{"compound": "CaZnGe2O6", "space_group": "No. 148", "method": "MACE-MPA-0 (machine-learned potential)", "E_f [eV atom⁻¹]": -2.05}